Calculated properties

HSE predicts that the point defect In_Cu in 3R-CuLaO2 (1 out of 8) has a calculated widest gap near the Fermi level of 1.761 eV and a calculated gap between filled and empty levels of 1.761 eV.
r²SCAN predicts that the point defect Al_V in V2MgO4 (I41/amd, No. 141) (1 out of 8) (remark: doubtful: the cells may differ in a second way, such as a distortion that only some of them made, so their differences needn't come from the stated change) has a density of states within about 0.4 eV of the Fermi level of 0.170 states/eV per atom.
HISS+SOC gives Se substituting for Te in a sheet of WTe2 (12.5% Se) a calculated widest gap near the Fermi level of 1.150 eV and a calculated gap between filled and empty levels of 1.150 eV.
GGA-PBEsol gives Co2Cr (P21/m, No. 11) a density of states within about 0.4 eV of the Fermi level of 1.168 states/eV per atom.
PET-OMAD-S (machine-learned potential) predicts that LaCuRhGe2 (I-4m2) has an elastic constant C44 of 52.43 GPa, a Poisson's ratio (Hill average) of 0.330, a longitudinal speed of sound in a polycrystal of 4.426 km/s, a transverse speed of sound in a polycrystal of 2.228 km/s and an elastic Debye temperature of 283.8 K.
BEEF-vdW predicts that MgCuP2O7 (C2/c, No. 15) (remark: doubtful: the gap is so narrow that the bands may be inverted) has an electron effective mass of 1.54 electron masses.
GGA-PBEsol predicts that a neutral Ta vacancy in TaMnCo2 (Fm-3m) (32-atom cell) has a density of states within about 0.4 eV of the Fermi level of 0.728 states/eV per atom, a spin polarisation near the Fermi level of 18.02 %, a net spin moment of the cell of 42.2 μB and a largest spin moment on one atom of 3.208 μB.
HISS gives the point defect Pd_Mo in A15 AlMo3 (1 out of 24) a density of states within about 0.4 eV of the Fermi level of 0.409 states/eV per atom.
HSE gives the NiPd2Co2 (110) surface (I4mm, No. 107) (7.4 Å thin film) (remark: doubtful: it includes the strain energy of another functional's geometry) a surface energy of 1.25 J/m².
r²SCAN gives the neutral point defect V_P in AlNaPH (P63mc, No. 186) (72-atom supercell) a mean outward shift of the defect site's first shell of neighbours of -0.241 Å and a largest shift of a host atom of 0.253 Å.
vdW-DF2 gives P substituting for B in Pd7B3 (P63mc) (1 in 12) a density of states within about 0.4 eV of the Fermi level of 0.376 states/eV per atom.
GGA-PBEsol predicts that Sn4Cu4Pt3NiSc4 (P-43m, No. 215) (remark: doubtful) has a refractive index at 589 nm of 2.505.